PuCo2Si2 (Fmmm), +2.25% uniaxial strain along [100], other dimensions held / MACE-MPA-0 (machine-learned potential) / elastic strain energy: 4.584 meV atom⁻¹ / uniaxial stress σ (positive in tension): 4.236 GPa
ScNbMnFe intermetallic (P42/mmc, tetragonal), +4.5% (001) biaxial strain / PET-OMat-S (machine-learned potential) / elastic strain energy: 46.23 meV atom⁻¹ / mean in-plane stress (negative in compression): 9.612 GPa
α-PbO2-type GeO2, -2% (010) biaxial strain / MS-B86bl / elastic strain energy: 12.84 meV atom⁻¹ / mean in-plane stress (negative in compression): -9.132 GPa
Pd3Bi2Se2 (C2/m), +0.75% uniaxial strain along [001] / PET-MAD-S 1.6 (machine-learned potential) / elastic strain energy: 0.148 meV atom⁻¹ / uniaxial stress σ (positive in tension): 0.267 GPa